* GaN, H in an interstitial position complexed with a missing N atom: r2SCAN meta-GGA (remark: the atom fills the vacancy) transition level ε(2+/0) measured from the VBM 1.67 eV